When the Pb2SeTe(110) surface (Pmc21) (6.3 Å film) is calculated with MACE-MPA-0 (machine-learned potential), the surface energy per unit area is 0.1 J/m2.
We ran DFT-PBE on a (11-20)-oriented surface of Ti-Cu compound TiCu (P-6m2) (6.8 Å film) and found that its surface energy per unit area is 1.6 J/m2.
We ran PET-MAD-S 1.6 (machine-learned potential) on a (010)-oriented surface of indium gallium nitride (InGaN2) (Pmc21) (11.7 Å film) and found that its surface energy per unit area is 1.6 J/m2.
When the rock-salt chromium nitride(110) surface (Fm-3m) (8.6 Å film) is calculated with DFT-PBEsol (remark: not the ground state; doubtful: the cells may be in different spin or electronic states, so their differences needn't come from the stated change), the surface energy per unit area is 1.5 J/m2.
We ran PET-OMat-S (machine-learned potential) on the Ni2GeSi(110) surface (Pmm2) (6.9 Å film) and found that its surface energy per unit area is 0.8 J/m2.
When a (11-20)-oriented surface of titanium molybdenum nitride (TiMoN2) (P-6m2) (7.2 Å film) is calculated with r²SCAN+rVV10 (remark: doubtful: it includes the strain energy of another functional's geometry), the surface energy per unit area is 3.2 J/m2.
We ran DFT-r2SCAN on a (001)-oriented surface of tungsten molybdenum silicide (W2MoSi6) (C2/m) (13.4 Å film) and found that its surface energy per unit area is 2.9 J/m2.
We ran SevenNet-0 (machine-learned potential) on the TiNbCN(11-20) surface (R3m) (4.6 Å film) and found that its surface energy per unit area is 2.6 J/m2.
When the face-centered cubic rhodium(111) surface (4.4 Å film) is calculated with DFT-r2SCAN (remark: doubtful: it includes the strain energy of another functional's geometry), the surface energy per unit area is 2.1 J/m2.
We ran AM05 on the beta-tungsten diphosphide(010) surface (22.3 Å film) (remark: doubtful: it includes the strain energy of another functional's geometry) and found that its surface energy per unit area is 1.6 J/m2.
When a (010)-oriented surface of TiSi (titanium monosilicide) (Cmmm) (16.8 Å film) is calculated with DFT-PBE, the surface energy per unit area is 1.2 J/m2.
When the (010) surface of Cd2ZnSeTe2 (Imm2) (6.6 Å film) is calculated with PET-OMat-S (machine-learned potential), the surface energy per unit area is 0.2 J/m2.
We ran PET-MAD-S 1.6 (machine-learned potential) on a (010)-oriented surface of silver thallium selenide (AgTlSe) (Pnma) (4.6 Å film) and found that its surface energy per unit area is 0.3 J/m2.
When the Pb3C2Ge(11-20) surface (P3m1) (4.0 Å film) is calculated with PBE+D3 (remark: doubtful: it includes the strain energy of another functional's geometry), the surface energy per unit area is 0.7 J/m2.
When the t-hafnium oxide(100) surface (7.1 Å film) is calculated with revPBE (remark: doubtful: it includes the strain energy of another functional's geometry), the surface energy per unit area is 0.8 J/m2.
When the (110) surface of rock-salt LaSe (Fm-3m) (10.6 Å film) is calculated with DFT-r2SCAN, the surface energy per unit area is 1.0 J/m2.
We ran DFT-PBE on the (001) surface of YNbO4 (P2/c) (5.3 Å film) (remark: doubtful: it includes the strain energy of another functional's geometry) and found that its surface energy per unit area is 0.8 J/m2.
When the layered hexagonal aluminum nitride(10-10) surface (P63/mmc) (14.3 Å film) is calculated with PBEsol+D3(BJ) (remark: doubtful: it includes the strain energy of another functional's geometry), the surface energy per unit area is 2.5 J/m2.
We ran r²SCAN+D4 on the Ga2Al2Sb3As(11-20) surface (R3m) (10.8 Å film) (remark: doubtful: it includes the strain energy of another functional's geometry) and found that its surface energy per unit area is 0.7 J/m2.
We ran PET-OMat-S (machine-learned potential) on the (11-20) surface of In4NPAs2 (R3m) (10.2 Å film) and found that its surface energy per unit area is 0.3 J/m2.
We ran PBE+D3(BJ) on the (10-10) surface of wurtzite ZnO (P63mc) (8.4 Å film) (remark: doubtful: it includes the strain energy of another functional's geometry) and found that its surface energy per unit area is 1.2 J/m2.
We ran DFT-PBE on a (0001)-oriented surface of SnO2 (tin dioxide) (P3121) (6.4 Å film) and found that its surface energy per unit area is 0.8 J/m2.
We ran DFT-PBEsol on a (11-20)-oriented surface of scandium niobium carbide (ScNbC2) (R-3m) (7.9 Å film) and found that its surface energy per unit area is 3.3 J/m2.
When the (11-20) surface of HfSiC2 (P63mc) (5.0 Å film) is calculated with DFT-PBE, the surface energy per unit area is 1.6 J/m2.